crystal	symmetry	method	remark	E_mix (ref. LiCoO₂ and LiFeO₂, both P63/mmc) [meV atom⁻¹]
Li₂FeCoO₄	Imm2, orthorhombic	GGA-PBEsol	doubtful	-29.40